crystal; method; remark; closest Al separation at the energetically most favourable adsorption site [Å]; adatom z coordinate at its ground-state site, with the clean surface's topmost atom at z = 0 [Å]; abs(μ_spin) on the adatom (Hirshfeld, lowest site) [μB]
single Ir atom adsorbed on the Al(111) surface at a biaxial tensile strain of 1.5%; r2SCAN+rVV10; "the adatom is metastable, as it's lower once it enters or rearranges the surface; it's partly embedded in the top layer"; 2.30; 0.80; 0.00